Computed values

Ir (space group Fm-3m), under hydrostatic tension
functional: r²SCAN
remark: past the first instability in r2SCAN
shortest Ir–Ir bond length at peak stress among bonds present in the unstrained crystal: 3.1 Å
largest separation of initially neighboring iridium atoms at the highest stress reached: 3.10 Å

CHC adsorbed on the TiSi2 (131) facet terminated by silicon and titanium (C54 structure, a axis shortest, c axis longest)
functional: rev-vdW-DF2
remark: this method missed its lab check
formation energy with CH4(g) and H2(g) as reference states: 2.43 eV